Compound & Space group & System & Theory & Remark & Result \\
\hline
MgAgAs-type TiPtGe & - & (110) face, 12.5 Å thick & GGA-PBEsol & - & average nearest-neighbor distance 2.520 Å; vertical distance between the film's topmost and bottommost nuclei 10.49 Å; shortest interatomic distance d$_{min}$ 2.471 Å \\
Pb$_{5}$S$_{3}$Te$_{2}$ & R$\bar{3}$m, no. 166 & (11$\bar{2}$0) face, 8.6 Å thick & GGA-PBEsol & - & average nearest-neighbor distance 2.821 Å; vertical distance between the film's topmost and bottommost nuclei 7.126 Å; shortest interatomic distance d$_{min}$ 2.722 Å \\
Cs$_{2}$Se$_{3}$ & Cmc2$_{1}$, no. 36 & (100) face, 12.2 Å thick & GGA-PBE & - & average nearest-neighbor distance 2.876 Å; vertical distance between the film's topmost and bottommost nuclei 11.63 Å; shortest interatomic distance d$_{min}$ 2.372 Å \\
WPt & P4/mmm, no. 123 & (110) face, 11.6 Å thick & GGA-PBE & - & average nearest-neighbor distance 2.662 Å; vertical distance between the film's topmost and bottommost nuclei 9.604 Å; shortest interatomic distance d$_{min}$ 2.590 Å \\
PtTe & R$\bar{3}$m, no. 166 & 2D sheet, 2-layer slab & rev-vdW-DF2 & - & average nearest-neighbor distance 2.623 Å; height difference Δz between the highest and lowest atoms 10.69 Å; average spacing between adjacent layers 6.699 Å \\
CoAl & R-3m & (11-20) surface, 4.1 Å film & GGA-PBE & - & average nearest-neighbor distance 2.417 Å; vertical distance between the film's topmost and bottommost nuclei 2.811 Å; shortest interatomic distance d$_{min}$ 2.306 Å \\
NiTi & P2$_{1}$/m, no. 11 & (010) face, 6.0 Å thick & GGA-PBEsol & - & average nearest-neighbor distance 2.440 Å; vertical distance between the film's topmost and bottommost nuclei 3.814 Å; shortest interatomic distance d$_{min}$ 2.433 Å \\
HfSn$_{3}$Se$_{3}$S$_{5}$ & - & 2D sheet & GGA-PBEsol & - & average nearest-neighbor distance 2.571 Å; height difference Δz between the highest and lowest atoms 3.265 Å; lattice parameter a 7.383 Å; unit cell dimension b 7.385 Å; average distance from Se to its 3 nearest neighbors 2.693 Å; average distance from S to its 3 nearest neighbors 2.575 Å \\
FeNiB2 & Pmc21 & (010) surface, 7.8 Å film & GGA-PBEsol & doubtful & average nearest-neighbor distance 1.913 Å; vertical distance between the film's topmost and bottommost nuclei 6.601 Å; shortest interatomic distance d$_{min}$ 1.707 Å \\
Ir & - & (111)-oriented slab, ≈11 Å thick, Ir → Ru substitution at the outermost Ir sites & GGA-PBEsol & - & average nearest-neighbor distance 2.634 Å; height difference Δz between the highest and lowest atoms 8.678 Å; minimum distance d$_{min}$ from a substitution site to any atom in the rest of the slab 2.615 Å \\
ScVSi$_{4}$ & F222, no. 22 & (110) face, 4.1 Å thick & GGA-PBEsol & - & average nearest-neighbor distance 2.507 Å; vertical distance between the film's topmost and bottommost nuclei 2.681 Å; shortest interatomic distance d$_{min}$ 2.365 Å \\
PdTeSe & P3m1, no. 156 & (11$\bar{2}$0) face, 7.8 Å thick & GGA-PBE & - & average nearest-neighbor distance 2.585 Å; vertical distance between the film's topmost and bottommost nuclei 6.381 Å; shortest interatomic distance d$_{min}$ 2.549 Å \\
HfZrO$_{4}$ & Pmmn, no. 59 & (100) face, 7.2 Å thick & GGA-PBEsol & - & average nearest-neighbor distance 2.006 Å; vertical distance between the film's topmost and bottommost nuclei 5.688 Å; shortest interatomic distance d$_{min}$ 1.985 Å \\
PaC$_{2}$ & - & (001)-oriented slab, ≈9 Å thick, C → Si substitution at the outermost C sites & GGA-PBEsol & - & average nearest-neighbor distance 1.922 Å; height difference Δz between the highest and lowest atoms 8.996 Å; minimum distance d$_{min}$ from a substitution site to any atom in the rest of the slab 1.883 Å \\
Hf$_{2}$Au & I4/mmm, no. 139 & (001) face, 11.7 Å thick & GGA-PBE & - & average nearest-neighbor distance 2.953 Å; vertical distance between the film's topmost and bottommost nuclei 9.479 Å; shortest interatomic distance d$_{min}$ 2.951 Å \\
HfTiGeSi$_{3}$ & - & (100)-oriented slab, ~9 Å thick, indexed on the ordered crystal's axes, outermost Ge replaced by Sn & GGA-PBEsol & - & average nearest-neighbor distance 2.566 Å; height difference Δz between the highest and lowest atoms 7.466 Å; minimum distance d$_{min}$ from a substitution site to any atom in the rest of the slab 2.764 Å \\
RbO3Cl & R3m & (11-20) surface, 6.1 Å film & GGA-PBE & - & average nearest-neighbor distance 1.799 Å; vertical distance between the film's topmost and bottommost nuclei 4.816 Å; shortest interatomic distance d$_{min}$ 1.514 Å \\
BaAg$_{2}$SnS$_{4}$ & I222, no. 23 & (010) face, 7.1 Å thick & r2SCAN meta-GGA & - & average nearest-neighbor distance 2.504 Å; vertical distance between the film's topmost and bottommost nuclei 6.526 Å; shortest interatomic distance d$_{min}$ 2.396 Å \\
In$_{2}$GaAsSb$_{2}$ & P3m1, no. 156 & (11$\bar{2}$0) face, 9.0 Å thick & GGA-PBE & - & average nearest-neighbor distance 2.666 Å; vertical distance between the film's topmost and bottommost nuclei 7.746 Å; shortest interatomic distance d$_{min}$ 2.462 Å \\
TiPtSi$_{2}$ & - & (010)-oriented slab, ~9 Å thick, indexed on the ordered crystal's axes, outermost Si replaced by Al & GGA-PBE & - & average nearest-neighbor distance 2.447 Å; height difference Δz between the highest and lowest atoms 9.226 Å; minimum distance d$_{min}$ from a substitution site to any atom in the rest of the slab 2.557 Å \\
YFeNiSi$_{2}$ & I$\bar{4}$m2, no. 119 & (100) face, 3.8 Å thick & GGA-PBEsol & doubtful & average nearest-neighbor distance 2.319 Å; vertical distance between the film's topmost and bottommost nuclei 2.927 Å; shortest interatomic distance d$_{min}$ 2.219 Å \\
TaNbW2Mo2 & Amm2 & (010) surface, 9.0 Å film & GGA-PBEsol & - & average nearest-neighbor distance 2.702 Å; vertical distance between the film's topmost and bottommost nuclei 6.877 Å; shortest interatomic distance d$_{min}$ 2.664 Å \\
Hf$_{2}$CSi & Pmn2$_{1}$, no. 31 & (100) face, 4.8 Å thick & GGA-PBEsol & - & average nearest-neighbor distance 2.239 Å; vertical distance between the film's topmost and bottommost nuclei 3.186 Å; shortest interatomic distance d$_{min}$ 2.034 Å \\
ferrite (Fe) & - & (001) face, 18.4 Å thick & GGA-PBE & - & average nearest-neighbor distance 2.448 Å; vertical distance between the film's topmost and bottommost nuclei 17.04 Å; shortest interatomic distance d$_{min}$ 2.439 Å \\
Ti2V2CN & C2/m & (100) surface, 6.8 Å film & GGA-PBEsol & - & average nearest-neighbor distance 1.977 Å; vertical distance between the film's topmost and bottommost nuclei 6.150 Å; shortest interatomic distance d$_{min}$ 1.910 Å \\
BiSbGa$_{2}$Te$_{6}$ & Pm, no. 6 & 2D sheet, 1 layer thick & PBE+D3(BJ) & - & average nearest-neighbor distance 2.700 Å; height difference Δz between the highest and lowest atoms 8.356 Å; lattice parameter a 4.240 Å; unit cell dimension b 6.928 Å \\
NiAs-type CrSb & P6$_{3}$/mmc, no. 194 & (10$\bar{1}$0) face, 7.0 Å thick & GGA-PBE & - & average nearest-neighbor distance 2.715 Å; vertical distance between the film's topmost and bottommost nuclei 5.750 Å; shortest interatomic distance d$_{min}$ 2.710 Å \\
Ni2B & I4/mcm & (101) surface, 4.9 Å film & GGA-PBE & - & average nearest-neighbor distance 2.048 Å; vertical distance between the film's topmost and bottommost nuclei 3.537 Å; shortest interatomic distance d$_{min}$ 2.047 Å \\
B2 LuAu & Pm$\bar{3}$m, no. 221 & (110) face, 10.0 Å thick & GGA-PBE & - & average nearest-neighbor distance 2.966 Å; vertical distance between the film's topmost and bottommost nuclei 7.489 Å; shortest interatomic distance d$_{min}$ 2.932 Å \\
rock-salt HfN & Fm-3m & (001) surface, 6.7 Å film & GGA-PBEsol & - & average nearest-neighbor distance 2.195 Å; vertical distance between the film's topmost and bottommost nuclei 4.699 Å; shortest interatomic distance d$_{min}$ 2.129 Å \\
CuTaS$_{3}$ & Pnma, no. 62 & (001) face, 5.8 Å thick & GGA-PBEsol & - & average nearest-neighbor distance 2.254 Å; vertical distance between the film's topmost and bottommost nuclei 3.788 Å; shortest interatomic distance d$_{min}$ 2.241 Å \\
Pb3SeTe2 & I4/mmm & (110) surface, 9.5 Å film & GGA-PBEsol & - & average nearest-neighbor distance 3.042 Å; vertical distance between the film's topmost and bottommost nuclei 6.348 Å; shortest interatomic distance d$_{min}$ 2.903 Å \\